Calculated properties

At the DFT-HSE06 level, molybdenum ruthenium phosphide (MoRuP) (P-62m) (remark: doubtful: the average over energy may be far from the value at the Fermi level itself, and can even change the other way) shows a density of states within about 0.2 eV of the Fermi level of 0.728 states/eV per atom.

According to TM, W2C (I4/mcm) has a density of states within about 0.2 eV of the Fermi level of 0.554 states/eV per atom.

According to DFT (LDA), Cu2HgGeSe2Te2 (Fmm2) (under biaxial strain of +1.6% in the (010) plane) has a density of states within about 0.2 eV of the Fermi level of 0.128 states/eV per atom, an energy relative to the unstrained cell of 4.279 meV/atom and a mean in-plane stress, positive in tension of 1.670 GPa.

At the TPSS level, molybdenum tungsten nitride (MoW2N3) (R32) shows a density of states within about 0.2 eV of the Fermi level of 0.515 states/eV per atom.

According to DFT-PBEsol, intermetallic Ag6In (C2/m) (fixed Ag6Al cell) has a density of states within about 0.2 eV of the Fermi level of 0.273 states/eV per atom.

According to r2SCAN-L, L12 Pt3Al (under biaxial strain of -0.8% in the (110) plane) has a density of states within about 0.2 eV of the Fermi level of 0.711 states/eV per atom, a mean Fermi velocity of 3.851 10⁵ m/s, an energy relative to the unstrained cell of 2.428 meV/atom and a mean in-plane stress, positive in tension of -3.056 GPa.

At the DFT-r2SCAN level, intermetallic TiPd (Pmma) (fixed TiAg cell) shows a density of states within about 0.2 eV of the Fermi level of 1.149 states/eV per atom and a mean Fermi velocity of 2.796 10⁵ m/s.

At the SCAN+rVV10 level, Ti4Ga2CN (P-3m1) (remark: doubtful: the average over energy may be far from the value at the Fermi level itself, and can even change the other way) shows a density of states within about 0.2 eV of the Fermi level of 0.407 states/eV per atom.